Simulation summary

Compound; Symmetry; Functional; Result
tetragonal Fr3Hg2Cl7; I4/mmm, #139; r2SCAN+rVV10; volume 32.7 Å³ per atom
tetragonal NbPdAl; I4mm, #107; r²SCAN; "states at the Fermi level per eV per atom of its element (Nb 4d) 0.48; states at the Fermi level per eV per atom of its element (Pd 4d) 0.24; states at the Fermi level per eV per atom of its element (Al 3p) 0.12"
Co5ZnAl2B2; P4/mbm; r²SCAN; density 7.23 g/cm³
TbNi4As2; P42/mnm; r²SCAN; "reflectance (450 nm) 43 %; reflectance (550 nm) 47 %; reflectance (633 nm) 53 %; reflectance (650 nm) 53 %"